Calculated properties

According to r2SCAN with semicore states, an O atom (bonded to 1 In, 1 Ga and 2 Zn at 1.83 to 2.49 Å) in low-density a-InGaZnO4 (ρ = 5.53 g/cm³) (pristine structure from quench run 6) (remark: such values missed their lab check; a learned potential made the glass) has a ¹⁷O quadrupolar coupling constant C_Q of 4.07 MHz.
According to rev-vdW-DF2, substitutional Sb at the Nb site 0.7 Å below the Si-terminated NbSi2(10-12) surface (relaxed Sb position: off-site) (remark: this method missed its lab check on pure metals; reference state: metastable, as a structure with a displaced host atom lies lower) has an E_seg (vs. equivalent site 4.1 Å deep, negative when this site is preferred) of -3.52 eV.
According to harmonic transition-state theory on optB88-vdW//rev-vdW-DF2, the bond scission of adsorbed MoO(OH)I2 that gives MoO2I2* and H* on molybdenum (321) (remark: the same calculation in rev-vdW-DF2 missed its lab check on barriers; the barrier may be far too high, as the path may not begin at the reactant's lowest pose) has a log10 of the reverse rate constant in s⁻¹ at 300 °C, per site at unit coverages of -0.3.
At the B2GP-PLYP-D3(BJ)//ωB97X-D3(BJ) level, the gas-phase DEA reaction C2F5Br + e⁻ → CF2BrCF2 + F⁻ (parent molecule: bromopentafluoroethane) (remark: not checked against measurements) shows a thermochemical threshold at 0 K of 1.79 eV.